DFT results

Compound  Symmetry  Functional  Result
RhAgO3  No. 148  r2SCAN  formation energy -0.57 eV/atom
WNaO3(210) surface  No. 127  r2SCAN  surface energy 1.20 J/m2
CmB6  No. 221  r2SCAN  calculated band gap 0.00 eV
Bi5Y3O12  No. 199  r2SCAN+U  bulk modulus 67 GPa
NiMn  No. 141  r2SCAN  formation energy -0.21 eV/atom
Na2AsSe2S  No. 12  r2SCAN+rVV10  density 3.38 g/cm³; energy above competing phases 33 meV/atom; cohesive energy 3.08 eV/atom
Li29Zn2O(CN2)15(NH2)  No. 8  r2SCAN  hole self-trapping energy 1.07 eV; depth of the self-trapped hole's level 2.49 eV
HfNa2GeO5  No. 36  r2SCAN  electronic permittivity by r2SCAN 3.23